Calculated properties

## vacuum-separated Hf0.5Zr0.5O2 (100) slab containing 6 cation planes and constructed from the non-centrosymmetric orthorhombic structure (space group Pca2_1), polar axis along c, alternating Hf and Zr planes, 4 H2O adsorbed per 26 Å² surface cell on each side
r2SCAN on r2SCAN+rVV10 geometries results
remark: not checked against measurements
energy above the monoclinic bulk (space group P21/c), with H2O referenced to the free molecule at 0 K: -204.6 meV per cation
parent-crystal ΔE vs. bulk monoclinic (P21/c): 54.6 meV per cation

## free pair of neutral ruthenium and mercury atoms, lowest-energy spin-unrestricted solution found
scalar-relativistic Hartree-Fock results
remark: unlike r2SCAN's
twice the total spin projection (2S_z) at 2 Å: 4

## InGaZnO4 (amorphous, bare surface), O atom (bonded to O, In and Zn of the surface) of adsorbed atomic O, coverage = 0.86/nm2
PBEsol ΔSCF on r2SCAN+rVV10 geometries results
remark: not checked against measurements; one small patch, and a learned potential made the glass; a bond of the surface opens; less sure, as electrons probably drifted into a level that the hole pulls down
O 1s binding energy shift relative to O bonded to 2 H in gas-phase H2O: -1.86 eV

## gaseous Cu(NEt2)⁺, doublet, cation of: (diethylamido)copper
ωB97X-D3(BJ) results
Hirshfeld atomic charge of Cu: 0.61 e
NEt2 ligand charge (Hirshfeld): 0.39 e
spin population (Hirshfeld) of the copper atom: 0.07
spin population on the NEt₂ group from Hirshfeld partitioning: 0.93

## diffusion of the Ni self-interstitial along the (111) twin boundary in MnP-type NiSi
r2SCAN meta-GGA results
remark: not checked against measurements; a path might leave an antisite behind
barrier height for diffusive migration along [1-10]: 2.11 eV
in-plane diffusion barrier normal to [1-10]: 2.19 eV
lowest activation energy for migration along the boundary minus that in the bulk: 0.05 eV
migration barrier in the easiest direction minus the bulk's, plus the segregation energy: -1.12 eV

## polar orthorhombic (Pca21) ZrO2 with Ge on 6.25% of the cation sites, clamped to the polar phase's (001) plane at 0% biaxial strain, in its own lowest orientation, one quasi-random Zr30Ge2O64 cell
r2SCAN+rVV10 results
effective coordination number of germanium: 5.6
mean bond length at Ge sites: 1.917 angstrom
effective coordination number of zirconium: 6.5
mean bond length at Zr sites: 2.135 angstrom
effective coordination number of oxygen: 3.2
mean bond length at O sites: 2.115 angstrom

## amorphous SiO2 surface with an OH density of 4.1 nm⁻², reaction O-H* + Ru(chd)(CO)3 → O-Ru(CO)3(chd·H)* (Ru(chd)(CO)3 = tricarbonyl(1,3-cyclohexadiene)ruthenium), 1.45 nm² slab cell, gas phase at 10 Pa
transition-state theory on r2SCAN+rVV10 results
remark: this method missed its lab check on sticking probabilities; an approximate top, which may be no true saddle; one patch of a glass that a learned potential made; the product can fall back, so it assumes a further step that takes 1 s; the slab has a lower form
base-10 logarithm of the per-site net rate in s⁻¹ at 150 °C, assuming no competing reactions: -8.2
base-10 logarithm of the per-site net rate in s⁻¹ at 250 °C, assuming no competing reactions: -9.6
base-10 logarithm of the per-site net rate in s⁻¹ at 350 °C, assuming no competing reactions: -10.5
base-10 logarithm of the per-site net rate in s⁻¹ at 450 °C, assuming no competing reactions: -11.2

## Mg/Mo co-substituted wurtzite AlN with cation-site fractions of 25% Mg and 8.33% Mo, zero external stress, single Al32Mg12Mo4N48 SQS cell, concerted ferroelectric switching via layered hexagonal geometry
HSE06 on r2SCAN+rVV10 geometries results
remark: not checked against measurements; an electronic state is unsure; a structure wasn't relaxed in its final electronic state; sensitive to the k-mesh or electronic state
ΔEsw (switching barrier): 107.1 meV per formula unit